Computed values

Formula & Space group & System & Theory & Remark & Result \\
\hline
magnesium zinc selenide MgZnSe$_2$ & #115 & P-on-Mg substitution (PMg), ordered structure, atoms exchanged with the bulk elements & rev-vdW-DF2 with HSE06 band edges & not checked against measurements & midgap formation energy 4.06 eV; preferred defect charge q with the electron chemical potential at mid-gap 1 e \\
ζ-Nb$_2$O$_5$ & - & interstitial Ag atom (Ag$_{i}$), chemical potentials referenced to the elemental phases & HSE06 & a lower state may be missing; not checked against measurements & midgap formation energy 1.10 eV; preferred defect charge q with the electron chemical potential at mid-gap 1 e; E$_{form}$ at the VBM (q = +4) -3.91 eV; E$_{form}$ at the VBM (q = +3) -3.28 eV; E$_{form}$ at the VBM (q = +2) -2.17 eV; E$_{form}$ at the VBM (q = +1) -0.94 eV \\
O4 Si1 Zr1 & #141 & interstitial Ag atom (Ag$_{i}$), chemical potentials referenced to the elemental phases & HSE06 & a lower state may be missing; not checked against measurements & midgap formation energy 4.97 eV; preferred defect charge q with the electron chemical potential at mid-gap 1 e; E$_{form}$ at the VBM (q = +3) 0.24 eV; E$_{form}$ at the VBM (q = +2) 0.47 eV; E$_{form}$ at the VBM (q = +1) 1.74 eV; E$_{form}$ at the VBM (q = -1) 12.38 eV \\
cubic Dy$_2$O$_3$ & - & Bi-on-Dy substitution (BiDy), at the 8a Wyckoff position, CN = 6 (O), d$_{avg}$ = 2.28 Å, Δμ$_i$ = 0 for all exchanged species, referenced to the pure elements & r2SCAN with HSE06 band edges & the guest's 4f shell is frozen; not checked against measurements & midgap formation energy 6.52 eV; preferred defect charge q with the electron chemical potential at mid-gap 0.00 e \\
magnesium cadmium telluride Mg$_3$CdTe$_4$ & #215 & W-on-Cd substitution (WCd), ordered structure, atoms exchanged with the bulk elements & HSE06 & a hybrid suits this metal reservoir poorly; not checked against measurements & midgap formation energy 4.52 eV; preferred defect charge q with the electron chemical potential at mid-gap 1 e; E$_{form}$ at the VBM (q = +2) 2.31 eV; E$_{form}$ at the VBM (q = +1) 3.14 eV; E$_{form}$ at the VBM (q = 0) 4.54 eV; E$_{form}$ at the VBM (q = -1) 7.09 eV \\
luzonite-type Ga$_3$AlAs$_4$ & - & Bi-on-As substitution (BiAs), ordered structure, atoms exchanged with the bulk elements & r2SCAN with HSE06 band edges & not checked against measurements & midgap formation energy 1.44 eV; preferred defect charge q with the electron chemical potential at mid-gap 0.00 e \\
c-BN & - & Pt-on-B substitution (PtB), chemical potentials referenced to the elemental phases & rev-vdW-DF2 with HSE06 band edges & not converged with the cell's size; not checked against measurements & midgap formation energy 13.30 eV; preferred defect charge q with the electron chemical potential at mid-gap 0.00 e \\
indium aluminum arsenide InAl$_3$As$_4$ & #215 & Be-on-In substitution (BeIn), ordered structure, atoms exchanged with the bulk elements & rev-vdW-DF2 with HSE06 band edges & not checked against measurements & midgap formation energy -0.16 eV; preferred defect charge q with the electron chemical potential at mid-gap -1 e \\
B3 AlP & - & Te-on-P substitution (TeP), chemical potentials referenced to the elemental phases & HSE06 & not checked against measurements & midgap formation energy 0.52 eV; preferred defect charge q with the electron chemical potential at mid-gap 1 e; E$_{form}$ at the VBM (q = +1) -0.62 eV \\
zincblende ZnS & F$\bar{4}$3m, no. 216 & potassium replacing zinc, using elemental reference phases for the atomic chemical potentials & HSE06 & not checked against measurements & midgap formation energy 1.93 eV; preferred defect charge q with the electron chemical potential at mid-gap -1 e; E$_{form}$ at the VBM (q = +1) 2.29 eV; E$_{form}$ at the VBM (q = -1) 3.61 eV \\
ferroelectric LiNbO3 & R3c & Se on O's site, with the pure elements as reservoirs & rev-vdW-DF2 with HSE06 band edges & not checked against measurements & midgap formation energy 4.85 eV; preferred defect charge q with the electron chemical potential at mid-gap 2 e \\
trigonal YOF & - & Pt-on-Y substitution (PtY), chemical potentials referenced to the elemental phases & r2SCAN with HSE06 band edges & not checked against measurements & midgap formation energy 9.93 eV; preferred defect charge q with the electron chemical potential at mid-gap -1 e \\
cadmium telluride CdTe & - & Cr-on-Cd substitution (CrCd), chemical potentials referenced to the elemental phases & HSE06 & a hybrid suits this metal reservoir poorly; not checked against measurements & midgap formation energy 0.71 eV; preferred defect charge q with the electron chemical potential at mid-gap 0.00 e; E$_{form}$ at the VBM (q = +1) 0.68 eV; E$_{form}$ at the VBM (q = 0) 0.71 eV; E$_{form}$ at the VBM (q = -1) 2.00 eV \\
S3 Se1 Zn4 & #215 & interstitial Cu atom (Cu$_{i}$), ordered structure, atoms exchanged with the bulk elements & HSE06 & a lower state may be missing; not checked against measurements & midgap formation energy 1.19 eV; preferred defect charge q with the electron chemical potential at mid-gap 1 e; E$_{form}$ at the VBM (q = +1) -0.33 eV \\
3R-MoS$_2$ & - & interstitial Ag atom (Ag$_{i}$), chemical potentials referenced to the elemental phases & HSE06 & a lower state may be missing; not checked against measurements & midgap formation energy 1.87 eV; preferred defect charge q with the electron chemical potential at mid-gap 1 e; E$_{form}$ at the VBM (q = +1) 1.22 eV; E$_{form}$ at the VBM (q = 0) 2.42 eV \\
gallium aluminum arsenide Ga$_7$AlAs$_8$ & #216 & Ti-on-Al substitution (TiAl), ordered structure, atoms exchanged with the bulk elements & HSE06 & a hybrid suits this metal reservoir poorly; not checked against measurements & midgap formation energy 0.67 eV; preferred defect charge q with the electron chemical potential at mid-gap 0.00 e; E$_{form}$ at the VBM (q = +1) 0.33 eV; E$_{form}$ at the VBM (q = 0) 0.67 eV; E$_{form}$ at the VBM (q = -1) 1.92 eV \\
MgAl$_2$O$_4$ spinel & - & Ti-on-Al substitution (TiAl), chemical potentials referenced to the elemental phases & r2SCAN with HSE06 band edges & not checked against measurements & midgap formation energy 0.29 eV; preferred defect charge q with the electron chemical potential at mid-gap 1 e \\
Al2 As1 Sb1 & #115 & interstitial Mo atom (Mo$_{i}$), ordered structure, atoms exchanged with the bulk elements & HSE06 & a lower state may be missing; a hybrid suits this metal reservoir poorly; not checked against measurements & midgap formation energy 2.28 eV; preferred defect charge q with the electron chemical potential at mid-gap 1 e; E$_{form}$ at the VBM (q = +2) 1.45 eV; E$_{form}$ at the VBM (q = +1) 1.61 eV; E$_{form}$ at the VBM (q = 0) 2.44 eV \\
gallium aluminum antimonide GaAlSb$_2$ & #115 & Ni-on-Ga substitution (NiGa), ordered structure, atoms exchanged with the bulk elements & r2SCAN+rVV10 with HSE06 band edges & not checked against measurements & midgap formation energy 1.51 eV; preferred defect charge q with the electron chemical potential at mid-gap -1 e \\
gallium aluminum phosphide GaAl$_3$P$_4$ & #215 & W-on-Ga substitution (WGa), ordered structure, atoms exchanged with the bulk elements & HSE06 & a hybrid suits this metal reservoir poorly; not checked against measurements & midgap formation energy 3.27 eV; preferred defect charge q with the electron chemical potential at mid-gap 1 e; E$_{form}$ at the VBM (q = +1) 2.12 eV; E$_{form}$ at the VBM (q = 0) 3.67 eV; E$_{form}$ at the VBM (q = -1) 5.70 eV \\
A-type La$_2$O$_3$ & - & K-on-La substitution (KLa), chemical potentials referenced to the elemental phases & rev-vdW-DF2 with HSE06 band edges & not checked against measurements & midgap formation energy 4.80 eV; preferred defect charge q with the electron chemical potential at mid-gap -2 e \\
gallium antimonide GaSb & - & interstitial Mn atom (Mn$_{i}$), chemical potentials referenced to the elemental phases & r2SCAN+rVV10 with HSE06 band edges & an unsure finite-size correction; a lower state may be missing; not checked against measurements & midgap formation energy 1.63 eV; preferred defect charge q with the electron chemical potential at mid-gap 2 e \\
Ge4 S1 Se3 & #2 & interstitial Pt atom (Pt$_{i}$), ordered structure, atoms exchanged with the bulk elements & rev-vdW-DF2 with HSE06 band edges & a lower state may be missing; not checked against measurements & midgap formation energy 0.28 eV; preferred defect charge q with the electron chemical potential at mid-gap 0.00 e \\
gallium aluminum phosphide Ga$_3$AlP$_4$ & #215 & Mg-on-Ga substitution (MgGa), ordered structure, atoms exchanged with the bulk elements & rev-vdW-DF2 with HSE06 band edges & not checked against measurements & midgap formation energy 0.07 eV; preferred defect charge q with the electron chemical potential at mid-gap -1 e \\
rhombohedral BaTiO$_3$ & #160 & Cd-on-Ti substitution (CdTi), chemical potentials referenced to the elemental phases & HSE06 & a hybrid suits this metal reservoir poorly; not checked against measurements & midgap formation energy 7.38 eV; preferred defect charge q with the electron chemical potential at mid-gap -2 e; E$_{form}$ at the VBM (q = 0) 9.68 eV; E$_{form}$ at the VBM (q = -2) 11.54 eV \\
antimonselite (Sb$_2$Se$_3$) & - & Hf-on-Sb substitution (HfSb), Wyckoff 4c, CN = 5 (Se), d$_{avg}$ = 2.84 Å, μ$_i$ = μ$_i$(elemental phase) & rev-vdW-DF2 with HSE06 band edges & not checked against measurements & midgap formation energy -2.46 eV; preferred defect charge q with the electron chemical potential at mid-gap 1 e \\
YAG (Y$_3$Al$_5$O$_{12}$) & #230 & interstitial Pd atom (Pd$_{i}$), chemical potentials referenced to the elemental phases & r2SCAN with HSE06 band edges & a lower state may be missing; not checked against measurements & midgap formation energy 6.05 eV; preferred defect charge q with the electron chemical potential at mid-gap 1 e \\
Al7BN8 & Cm & Cr on B's site, an ordered alloy, with the pure elements as reservoirs & r2SCAN with HSE06 band edges & not checked against measurements & midgap formation energy 0.17 eV; preferred defect charge q with the electron chemical potential at mid-gap 0.00 e \\
Ge4SeS3 & P-1 & P on Ge's site, an ordered alloy, on the 2i site with 2 S + 1 Se neighbours at a mean 2.47 Å, with the pure elements as reservoirs & rev-vdW-DF2 with HSE06 band edges & not checked against measurements & midgap formation energy 1.14 eV; preferred defect charge q with the electron chemical potential at mid-gap 1 e \\
Al8 As7 Sb1 & #216 & Be-on-Al substitution (BeAl), ordered alloy, 16e site, 3As+1Sb neighbours, mean bond 2.49 Å, μ$_i$ set to the pure elemental phases & r2SCAN with HSE06 band edges & not checked against measurements & midgap formation energy 0.89 eV; preferred defect charge q with the electron chemical potential at mid-gap -1 e \\
magnesium zinc oxide MgZnO$_2$ & #26 & Y-on-Zn substitution (YZn), ordered structure, atoms exchanged with the bulk elements & HSE06 & a hybrid suits this metal reservoir poorly; not checked against measurements & midgap formation energy -4.60 eV; preferred defect charge q with the electron chemical potential at mid-gap 1 e; E$_{form}$ at the VBM (q = +1) -6.53 eV \\
hafnium zirconium oxide HfZrO$_4$ & #65 & Li-on-Zr substitution (LiZr), chemical potentials referenced to the elemental phases & rev-vdW-DF2 with HSE06 band edges & not checked against measurements & midgap formation energy 6.12 eV; preferred defect charge q with the electron chemical potential at mid-gap -3 e \\